{"compound": "SnO (tin monoxide)", "system": "2D sheet, +1% in-plane biaxial strain", "method": "PET-OMAD-S (machine-learned potential)", "remark": "doubtful: it relaxed to a cell whose proportions differ from the given one's by over 8%", "strain energy Es [meV per atom]": 0.783, "average in-plane stress σ2D (+ tensile, − compressive) [N/m]": 0.375}
{"compound": "CaCuP", "space_group": "P6_3/mmc", "system": "+1% isotropic strain within the (0001) plane", "method": "DFT (r2SCAN)", "strain energy Es [meV per atom]": 2.124, "mean in-plane stress (negative in compression) [GPa]": 2.070}
{"compound": "Pb2SnTiO6", "space_group": "Pmm2", "system": "-0.8% isotropic strain within the (001) plane", "method": "DFT (PBE)", "strain energy Es [meV per atom]": 0.968, "mean in-plane stress (negative in compression) [GPa]": -1.301}
{"compound": "K4ZnP2", "space_group": "R-3m", "system": "+1% isotropic strain within the (0001) plane", "method": "SevenNet-l3i5 (machine-learned potential)", "strain energy Es [meV per atom]": 0.877, "mean in-plane stress (negative in compression) [GPa]": 0.394}
{"compound": "K2PtBr4 (potassium tetrabromoplatinate(II))", "space_group": "P4/mmm", "system": "+1.6% isotropic strain within the (001) plane", "method": "PET-OMat-S (machine-learned potential)", "strain energy Es [meV per atom]": 1.314, "mean in-plane stress (negative in compression) [GPa]": 0.348}
{"compound": "TaMoAs2I2", "space_group": "Cm", "system": "+2% [010] uniaxial strain", "method": "PBE+D3(BJ)", "strain energy Es [meV per atom]": 3.421, "uniaxial stress (tension positive) [GPa]": 2.445}
{"compound": "TaVN2", "space_group": "P-6m2", "system": "under biaxial strain of +2% in the (0001) plane, other dimensions fixed", "method": "PET-OMAD-S (machine-learned potential)", "strain energy Es [meV per atom]": 16.66, "mean in-plane stress (negative in compression) [GPa]": 13.39}
{"compound": "Cr6Cu2CN", "space_group": "Fm-3m", "system": "+3.6% biaxial strain in the (111) plane, other dimensions held", "method": "CHGNet 0.3.0 (machine-learned potential)", "strain energy Es [meV per atom]": 33.14, "mean in-plane stress (negative in compression) [GPa]": 12.79}
{"compound": "Mo6RuNi", "space_group": "Pm-3", "system": "-4.5% [001] uniaxial strain", "method": "PET-OMat-S (machine-learned potential)", "strain energy Es [meV per atom]": 37.87, "uniaxial stress (tension positive) [GPa]": -20.53}
{"compound": "Na2TaNbO6", "space_group": "P4/mmm", "system": "sheared by +1.12% between the [001] and [100] axes", "method": "PET-OMAD-S (machine-learned potential)", "strain energy Es [meV per atom]": 0.346, "τ [GPa]": 0.805}
{"compound": "Cr3Si-type V3Pt", "system": "+1.5% isotropic strain within the (110) plane", "method": "SevenNet-0 (machine-learned potential)", "strain energy Es [meV per atom]": 0.128, "mean in-plane stress (negative in compression) [GPa]": 2.284}
{"compound": "RuAs4", "space_group": "P21/c", "system": "+2% biaxial strain in the (100) plane, other dimensions held", "method": "PET-MAD-S 1.6 (machine-learned potential)", "strain energy Es [meV per atom]": 13.17, "mean in-plane stress (negative in compression) [GPa]": 5.259}
{"compound": "GeMoO5", "space_group": "Pmn2_1", "system": "ε = +3% along [010], all other strain components zero", "method": "PET-OMat-S (machine-learned potential)", "strain energy Es [meV per atom]": 11.34, "uniaxial stress (tension positive) [GPa]": 8.993}
{"compound": "In4Al2As5Sb", "space_group": "Cm", "system": "-2% biaxial strain in the (100) plane", "method": "DFT (PBEsol)", "strain energy Es [meV per atom]": 8.376, "mean in-plane stress (negative in compression) [GPa]": -2.348}
{"compound": "Mg6LuSc", "space_group": "P-6m2", "system": "sheared by +1.8% between the [11-20] and [0001] axes", "method": "PET-OMAD-S (machine-learned potential)", "strain energy Es [meV per atom]": 0.480, "τ [GPa]": 0.381}
{"compound": "FeTaO4 (iron(III) tantalate)", "space_group": "F222", "system": "ε = +1.6% along [100], all other strain components zero", "method": "PET-OMat-S (machine-learned potential)", "strain energy Es [meV per atom]": 3.323, "uniaxial stress (tension positive) [GPa]": 5.192}